Calculated properties

According to r²SCAN + dilute-defect thermodynamics, Al5W (space group P6322) (0.2 at.% excess W) (remark: this method missed its lab check on diffusion in compounds) has an effective activation energy of Al vacancy diffusion along the c axis at 300 °C (formation + migration) of 2.03 eV, an Ea = E_f + Em for diffusion along [001] mediated by Al antisite-vacancy pairs at 300 °C, effective value of 11.23 eV and a c-axis effective activation energy for diffusion mediated by Al interstitials at 300 °C, E_f + Em of 5.23 eV. At the r²SCAN + dilute-defect thermodynamics level, titanium trialuminide (space group I4/mmm) (tetragonal D0_22, Ti excess of 0.2 at.%) (remark: this method missed its lab check on diffusion in compounds) shows a Q_eff for basal-plane diffusion via Al vacancies at 300 °C, E_f + Em of 2.97 eV, a Q_eff for basal-plane diffusion via Ti vacancies at 300 °C, E_f + Em of 5.36 eV, an effective activation energy for diffusion in the basal plane via the Al antisite-vacancy pair at 300 °C (formation + migration) of 8.39 eV, an effective Ea of diffusion by the divacancy mechanism at 300 °C, basal plane, sum of formation and migration energies of 5.55 eV, a basal-plane apparent activation energy for diffusion by the Al interstitial mechanism at 300 °C, formation plus migration of 3.74 eV and a basal-plane apparent activation energy for diffusion by the Ti interstitial mechanism at 300 °C, formation plus migration of 4.49 eV. According to RPBE + dilute-defect thermodynamics, Al5Mo (space group R-3c) (Al-rich by 0.2 at.%) (remark: the same calculation in r2SCAN missed its lab check on diffusion in compounds) has an effective activation energy of Al vacancy diffusion along the c axis at 300 °C (formation + migration) of 1.51 eV, an Ea = E_f + Em for diffusion along [001] mediated by Al antisite-vacancy pairs at 300 °C, effective value of 4.32 eV and an Ea = E_f + Em for diffusion along [001] mediated by Mo antisite-vacancy pairs at 300 °C, effective value of 5.90 eV. At the RPBE + dilute-defect thermodynamics level, zirconium trialuminide (space group I4/mmm) (Zr-rich by 0.2 at.%, D0_23 phase) (remark: the same calculation in r2SCAN missed its lab check on diffusion in compounds) shows an effective activation energy of Al vacancy diffusion along the c axis at 300 °C (formation + migration) of 2.11 eV. According to RPBE + dilute-defect thermodynamics, Al2Ti (space group Cmmm) (0.2 at.% Al excess, a < b) (remark: the same calculation in r2SCAN missed its lab check on diffusion in compounds) has an effective activation energy of Al vacancy diffusion along the c axis at 300 °C (formation + migration) of 2.92 eV, an Ea = E_f + Em for diffusion along [001] mediated by Al antisite-vacancy pairs at 300 °C, effective value of 3.12 eV, an Ea = E_f + Em for diffusion along [001] mediated by Ti antisite-vacancy pairs at 300 °C, effective value of 5.22 eV and a c-axis effective activation energy for diffusion mediated by Al interstitials at 300 °C, E_f + Em of 3.30 eV. According to PBEsol + dilute-defect thermodynamics, vanadium trialuminide (space group I4/mmm) (tetragonal D0_22, V excess of 0.2 at.%) (remark: the same calculation in r2SCAN missed its lab check on diffusion in compounds) has an effective activation energy of Al vacancy diffusion along the c axis at 300 °C (formation + migration) of 2.61 eV and an Ea = E_f + Em for diffusion along [001] mediated by V antisite-vacancy pairs at 300 °C, effective value of 2.51 eV. At the r²SCAN + dilute-defect thermodynamics level, ZrAl (space group Cmcm) (0.2 at.% excess Zr) (remark: this method missed its lab check on diffusion in compounds) shows an effective activation energy of Al vacancy diffusion along the c axis at 300 °C (formation + migration) of 2.60 eV, an effective activation energy of Zr vacancy diffusion along the c axis at 300 °C (formation + migration) of 5.34 eV, an Ea = E_f + Em for diffusion along [001] mediated by Al antisite-vacancy pairs at 300 °C, effective value of 7.75 eV, an Ea = E_f + Em for diffusion along [001] mediated by Zr antisite-vacancy pairs at 300 °C, effective value of 2.11 eV, a c-axis effective activation energy for diffusion mediated by Al interstitials at 300 °C, E_f + Em of 4.78 eV and a c-axis effective activation energy for diffusion mediated by Zr interstitials at 300 °C, E_f + Em of 3.85 eV. At the PBEsol + dilute-defect thermodynamics level, Al4Ca (space group I4/mmm) (Ca-rich by 0.2 at.%) (remark: the same calculation in r2SCAN missed its lab check on diffusion in compounds) shows an effective activation energy of Al vacancy diffusion along the c axis at 300 °C (formation + migration) of 0.29 eV, an Ea = E_f + Em for diffusion along [001] mediated by Ca antisite-vacancy pairs at 300 °C, effective value of 2.22 eV and a c-axis effective activation energy for diffusion mediated by Al interstitials at 300 °C, E_f + Em of 2.63 eV. According to RPBE + dilute-defect thermodynamics, Al2Lu (space group Fd-3m) (Lu-rich by 0.2 at.%) (remark: the same calculation in r2SCAN missed its lab check on diffusion in compounds) has an Ea,eff(V_Al, 300 °C), formation plus migration of 1.67 eV, an Ea,eff(V_Lu, 300 °C), formation plus migration of 3.46 eV, an apparent diffusion activation energy at 300 °C, Al antisite–vacancy complex mechanism, formation plus migration of 6.86 eV, an apparent diffusion activation energy at 300 °C, Lu antisite–vacancy complex mechanism, formation plus migration of 1.72 eV, a Q_eff for diffusion via divacancies at 300 °C, E_f + Em of 4.13 eV and an Arrhenius activation energy of diffusion by Al interstitials at 300 °C, including defect formation and migration of 4.36 eV. According to r²SCAN + dilute-defect thermodynamics, HfAl (space group Cmcm) (Al-rich by 0.2 at.%) (remark: this method missed its lab check on diffusion in compounds) has a Q_eff (E_f + Em) for diffusion via Al vacancies, ∥ a, 300 °C of 4.73 eV, a Q_eff (E_f + Em) for diffusion via Hf vacancies, ∥ a, 300 °C of 4.17 eV, an apparent a-axis diffusion activation energy at 300 °C, Hf antisite–vacancy complex mechanism, formation plus migration of 6.82 eV, an Ea,eff(Al_i, ∥a, 300 °C), formation plus migration of 2.92 eV and an Ea,eff(Hf_i, ∥a, 300 °C), formation plus migration of 6.39 eV. At the RPBE + dilute-defect thermodynamics level, Pd2Al3 (space group P-3m1) (0.2 at.% excess Pd) (remark: the same calculation in r2SCAN missed its lab check on diffusion in compounds) shows a Q_eff for basal-plane diffusion via Al vacancies at 300 °C, E_f + Em of 2.34 eV, a Q_eff for basal-plane diffusion via Pd vacancies at 300 °C, E_f + Em of 3.20 eV, a basal-plane apparent activation energy for diffusion by the Al interstitial mechanism at 300 °C, formation plus migration of 1.63 eV and a basal-plane apparent activation energy for diffusion by the Pd interstitial mechanism at 300 °C, formation plus migration of 1.86 eV. According to r²SCAN + dilute-defect thermodynamics, Ru2Al3 (space group I4/mmm) (Ru-rich by 0.2 at.%) (remark: this method missed its lab check on diffusion in compounds; uses lower magnetic states in which it wasn't relaxed) has a Q_eff for basal-plane diffusion via Al vacancies at 300 °C, E_f + Em of 2.51 eV, a Q_eff for basal-plane diffusion via Ru vacancies at 300 °C, E_f + Em of 5.82 eV, an effective activation energy for diffusion in the basal plane via the Al antisite-vacancy pair at 300 °C (formation + migration) of 9.09 eV, an effective activation energy for diffusion in the basal plane via the Ru antisite-vacancy pair at 300 °C (formation + migration) of 2.35 eV, an effective Ea of diffusion by the divacancy mechanism at 300 °C, basal plane, sum of formation and migration energies of 5.81 eV and a basal-plane apparent activation energy for diffusion by the Al interstitial mechanism at 300 °C, formation plus migration of 6.04 eV. At the PBEsol + dilute-defect thermodynamics level, niobium trialuminide (space group I4/mmm) (tetragonal D0_22, Nb excess of 0.2 at.%) (remark: the same calculation in r2SCAN missed its lab check on diffusion in compounds) shows a Q_eff for basal-plane diffusion via Al vacancies at 300 °C, E_f + Em of 2.44 eV, an effective activation energy for diffusion in the basal plane via the Al antisite-vacancy pair at 300 °C (formation + migration) of 11.83 eV, an effective activation energy for diffusion in the basal plane via the Nb antisite-vacancy pair at 300 °C (formation + migration) of 2.53 eV and a basal-plane apparent activation energy for diffusion by the Al interstitial mechanism at 300 °C, formation plus migration of 5.31 eV. According to PBEsol + dilute-defect thermodynamics, Zr3Al (space group Pm-3m) (Al-rich by 0.2 at.%) (remark: the same calculation in r2SCAN missed its lab check on diffusion in compounds) has an Ea,eff(V_Al, 300 °C), formation plus migration of 5.15 eV, an Ea,eff(V_Zr, 300 °C), formation plus migration of 2.97 eV, an apparent diffusion activation energy at 300 °C, Al antisite–vacancy complex mechanism, formation plus migration of 2.85 eV, an Arrhenius activation energy of diffusion by Al interstitials at 300 °C, including defect formation and migration of 3.45 eV and an Arrhenius activation energy of diffusion by Zr interstitials at 300 °C, including defect formation and migration of 5.11 eV. At the r²SCAN + dilute-defect thermodynamics level, Al8Mo3 (space group C2/m) (0.2 at.% Mo-rich, unit cell with β = 101°) (remark: this method missed its lab check on diffusion in compounds) shows an effective activation energy of Al vacancy diffusion along the c axis at 300 °C (formation + migration) of 2.76 eV and a c-axis effective activation energy for diffusion mediated by Al interstitials at 300 °C, E_f + Em of 5.83 eV. According to RPBE + dilute-defect thermodynamics, AuAl (space group P2_1/m) (0.2 at.% Al-rich, unit cell with β = 92°) (remark: the same calculation in r2SCAN missed its lab check on diffusion in compounds) has an effective activation energy at 300 °C of diffusion by the Al vacancy, formation plus migration (across (100)) of 1.83 eV and an effective activation energy at 300 °C of diffusion by the Au interstitial, formation plus migration (across (100)) of 2.84 eV.